Calculated properties

When tetragonal Hf3Sr8Ge5O24 [I4/mmm] is calculated with r2SCAN, the total magnetic moment per atom is 0.00 Bohr magnetons per atom.